Computed values

revPBE gives rutile GeO2 [P42/mnm] (remark: doubtful: it includes the strain energy of another functional's geometry) a ΔE_f of -1.4 eV atom⁻¹. Experimentally, GeO2 (P42/mnm) has a formation enthalpy of -138.6 kcal/mol (tetragonal, 298 K). PBEsol predicts that Pd₃Sb [I4̄] (remark: doubtful: it includes the strain energy of another functional's geometry) has a ΔE_f of -0.3 eV atom⁻¹. PET-MAD-S 1.6 (machine-learned potential) predicts that Ge₇Si [P3m1] has a ΔE_f of 0.0 eV atom⁻¹. PBE predicts that NiCo₃Fe₂ [P3m1] has a ΔE_f of 0.0 eV atom⁻¹. SCAN gives SnHgLiSb₂ [P4̄m2] (remark: doubtful: it includes the strain energy of another functional's geometry) a ΔE_f of -0.1 eV atom⁻¹. PBE gives GeSi₂N₄ [Cc] a ΔE_f of -0.6 eV atom⁻¹. r2SCAN predicts that Ir6PbGe [P-6m2] (remark: doubtful: it includes the strain energy of another functional's geometry) has a ΔE_f of 0.3 eV atom⁻¹. rSCAN gives MgCd2HgTe4 [Pm] (remark: doubtful: it includes the strain energy of another functional's geometry) a ΔE_f of -0.6 eV atom⁻¹. PBE gives Hg₂CoHf₃Y₃ [Amm2] (remark: doubtful: it includes the strain energy of another functional's geometry) a ΔE_f of -0.2 eV atom⁻¹. PET-MAD-S 1.6 (machine-learned potential) predicts that Sn₃Ge₃N₈ [R3] has a ΔE_f of 0.1 eV atom⁻¹. PBE gives Rb3TaSe4 [I-42m] a ΔE_f of -1.1 eV atom⁻¹. MS2 predicts that BC₂P [Pmm2] (remark: doubtful: it includes the strain energy of another functional's geometry) has a ΔE_f of 0.2 eV atom⁻¹. PBE+D3(BJ) gives zinc telluride [P6₄22] a ΔE_f of -0.3 eV atom⁻¹. As measured, ZnTe (F-43m) has a formation enthalpy of -28.5 kcal/mol (298 K). LDA gives As₃GaN₄ [P3m1] (remark: doubtful: it includes the strain energy of another functional's geometry) a ΔE_f of 0.2 eV atom⁻¹. PBE predicts that Zn₄Cu₂AuPt [Pmmm] has a ΔE_f of -0.3 eV atom⁻¹. WC predicts that silica [P6₂22] has a ΔE_f of -2.8 eV atom⁻¹. Experimentally, SiO2 (trigonal, P3121) has a formation enthalpy of -910.86 kJ/mol (298 K). SevenNet-0 (machine-learned potential) gives rhombohedral AlBiO₃ a ΔE_f of -2.1 eV atom⁻¹. PBEsol gives Sn2Pt2SSe7 [P3m1] (remark: doubtful: it includes the strain energy of another functional's geometry) a ΔE_f of -0.3 eV atom⁻¹. PBEsol predicts that PbGe₁₁ [P3m1] has a ΔE_f of 0.1 eV atom⁻¹. PBE gives HZO [Cmmm] (remark: doubtful: it includes the strain energy of another functional's geometry) a ΔE_f of -3.5 eV atom⁻¹. AM05 predicts that vanadium pentoxide [P1̄] has a ΔE_f of -2.3 eV atom⁻¹. When V2O5 (Pmmn) is measured, the formation enthalpy is -1600 kJ/mol (298 K). r2SCAN predicts that Al₃Sc₅N₈ [P3m1] has a ΔE_f of -1.8 eV atom⁻¹. optB86b-vdW predicts that VPbO₃ [P4mm] (magnetic ordering: ferromagnetic) (remark: doubtful: it includes the strain energy of another functional's geometry) has a ΔE_f of -2.1 eV atom⁻¹. PBE gives NiMo₆Te₈ [R3̄] (remark: doubtful: it includes the strain energy of another functional's geometry) a ΔE_f of -0.1 eV atom⁻¹. PBE gives ZnSnPF [P4/mmm] a ΔE_f of -0.7 eV atom⁻¹. LDA predicts that Co2Ni5Al7 [P2/m] has a ΔE_f of -0.7 eV atom⁻¹. revTPSS predicts that Ga₂In₄P₃As₃ [Cm] (remark: doubtful: it includes the strain energy of another functional's geometry) has a ΔE_f of -0.2 eV atom⁻¹. WC gives Hf₃CN₂ [I4/mmm] (remark: doubtful: it includes the strain energy of another functional's geometry) a ΔE_f of -1.7 eV atom⁻¹. PBE predicts that TmV4Al8 [I4/mmm] has a ΔE_f of -0.3 eV atom⁻¹. PBE+U predicts that MnAgRb₂F₆ [Fm3̄m] has a ΔE_f of -2.6 eV atom⁻¹. SevenNet-0 (machine-learned potential) predicts that Al₃In₅P₈ [R3m] (ordered, space group R3m, 38% unlike pairs) has a ΔE_f of -0.4 eV atom⁻¹. PBEsol gives Sc₂GaBN₄ [Pm] a ΔE_f of -1.2 eV atom⁻¹.